First-principles data

Crystal & Case & Method & Remark & Mean initial-state chemical shift in O 1s binding energy with respect to the same sites in the defect-free host [eV] \\
\hline
amorphous InGaZnO4 & 10 non-hydroxyl O atoms (those within 4 Å of the defect) at interstitial H (charge -1; as a hydroxyl; nearest metals Zn at 2.4 Å, Ga at 2.4 Å, Zn at 2.7 Å, In at 3.1 Å and In at 3.3 Å) & r2SCAN meta-GGA & not checked against measurements; a learned potential made the glass; metals trap two of the electrons, and in HSE06 such forms are almost never as stable as charge +1; includes a lasting rearrangement of the glass; without the cell's charged background, about 0.2 eV higher per unit of positive charge & -0.02 \\